r²SCAN gives ordered W0.5Mo0.5 [P21/m, No. 11] a density of states within about 0.2 eV of the Fermi level of 0.459 states/eV per atom and a mean Fermi velocity of 7.959 10⁵ m/s. r²SCAN gives TiTaRe2 [Pmmm, No. 47] (+1% (010) biaxial strain) a density of states within about 0.2 eV of the Fermi level of 0.463 states/eV per atom. GGA-PBE gives LaMg2Ge2 [P-3m1, No. 164] (keeping the LaAl2Ge2 lattice) a density of states within about 0.2 eV of the Fermi level of 0.516 states/eV per atom. LDA gives ordered Ba1.5Sr0.5Bi [Immm, No. 71] (-1.5% (010) biaxial strain) a density of states within about 0.2 eV of the Fermi level of 0.401 states/eV per atom. GGA-PBE predicts that rocksalt TiN (+2.4% (001) biaxial strain) has a density of states within about 0.2 eV of the Fermi level of 0.451 states/eV per atom, a mean Fermi velocity of 6.683 10⁵ m/s, an energy relative to the unstrained cell of 19.52 meV/atom and a mean in-plane stress, positive in tension of 12.96 GPa. GGA-PBEsol predicts that Mo2Re [Fmmm, No. 69] (+2% (001) biaxial strain) has a density of states within about 0.2 eV of the Fermi level of 0.893 states/eV per atom, a mean Fermi velocity of 6.399 10⁵ m/s, an energy relative to the unstrained cell of 17.19 meV/atom and a mean in-plane stress, positive in tension of 9.020 GPa. GGA-PBEsol predicts that CuZr [Pm-3m] has a density of states within about 0.2 eV of the Fermi level of 1.344 states/eV per atom and a mean Fermi velocity of 3.070 10⁵ m/s. LAK predicts that Au5Sb [R32, No. 155] has a density of states within about 0.2 eV of the Fermi level of 0.259 states/eV per atom.